When a surface Ru atom (bonded to 2 H and 9 Ru; level with the adsorbate-free surface's top heavy atom) beside reacted SiH2(NHtBu)2 (turned into C8H23N2Si (with H from the slab, on Ru)) on H-covered Ru(0001) (θ = 1 ML, fcc sites) (surface coverage 0.63 nm⁻²) is calculated with r2SCAN ΔSCF on r2SCAN+rVV10 geometries (remark: its lab check passed, but had no case like this; other products may be lower), the Ru 3d5/2 BE (vs. E$_F$, one-point calibration to experiment) is 279.65 eV, the Ru 3d5/2 core-level shift with respect to the substrate line is -0.35 eV, the Ru 3d5/2 initial-state shift vs. the substrate line is -0.27 eV and the final-state (screening) contribution to the Ru 3d5/2 binding energy shift from the substrate line is -0.08 eV.